First-principles data

We ran r2SCAN on a neutral vacant Sn site in strontium tin sulfide (Sr2SnS4) (space group #40) (28-atom cell, from the pure elements) and found that its defect formation energy is 3.87 eV. We ran PBE on the Si5CGe4(100) surface (space group #44) (7.5 Å film) (remark: doubtful: it includes the strain energy of another functional's geometry) and found that its surface energy γ is 1.00 J m⁻². We ran PBEsol on the (001) surface of tungsten molybdenum silicide (WMo2Si6) (space group #71) (9.6 Å film) and found that its electronic DOS in a window of about ±0.2 eV centered on the Fermi energy is 0.493 states/eV per atom. We ran rSCAN on the (001) surface of B20 CoSi (space group P213) (8.8 Å film) (remark: doubtful: it includes the strain energy of another functional's geometry) and found that its surface energy γ is 2.06 J m⁻². When a neutral O interstitial defect in MgCd5S3Se3 (space group #156) (36-atom cell) is calculated with PBE, the maximum host-atom displacement is 0.584 angstrom. When the (001) surface of thenardite (Na2SO4) (space group Fddd) (6.2 Å film) is calculated with PBEsol, the mean nearest-neighbor separation is 1.726 angstrom, the separation of the film's two opposite outermost atomic planes is 4.827 angstrom and the shortest nearest-neighbor distance is 1.483 angstrom. We ran PBEsol on a neutral O interstitial in diamond cubic Si (space group Fd-3m) (32-atom cell, from the pure elements) and found that its defect formation energy is -2.57 eV. When a sheet of WMoS4 (space group Cm) (1 layer) is calculated with LDA, the ionization potential is 6.04 eV.